Calculated properties

We ran v2-sregTM on Pd3Pt2Fe3 (space group R-3m) (remark: not the ground state) and found that its calculated band-gap energy is 0.00 eV. We ran HSE03 on AuCuTe (space group Cmcm, no. 63) and found that its calculated band-gap energy is 0.00 eV. We ran LDA on BaMgNi₅P₂ (space group P4/mmm, no. 123) and found that its calculated band-gap energy is 0.00 eV. When C₆H₈N₁₀O₁₀ (space group P1̄, no. 2) is calculated with HSE06+D3, the calculated band-gap energy is 3.55 eV. We ran MS1 on AgCu₃Ga₃ (space group I4mm, no. 107) (in the AgCu₃Al₃ lattice) and found that its calculated band-gap energy is 0.00 eV. We ran PBEsol on Nb₄Ru₃PtSi₈ (space group I4̄2m, no. 121) and found that its calculated band-gap energy is 0.00 eV. We ran PBEsol+DMFT on Cr₂TiTaN₄ (space group Cm, no. 8) and found that its calculated band-gap energy is 0.00 eV. We ran PBEsol on Nb5Ga3C (space group P63/mcm) and found that its calculated band-gap energy is 0.00 eV.